Computed values

r2SCAN meta-GGA predicts that a (101)-oriented surface of ThMnB₂ [Pnma] has a γ_surf of 1.33 J m⁻².
r2SCAN meta-GGA predicts that a (112)-oriented surface of K₂CuAsS₄ [I4̄] has a γ_surf of 0.31 J m⁻².
r2SCAN+rVV10 gives the (110) surface of Mg3CdS4 [Pm-3m] a γ_surf of 0.82 J m⁻².
r2SCAN meta-GGA gives a (011̄2)-oriented surface of rhombohedral CaUO₄ a γ_surf of 0.73 J m⁻².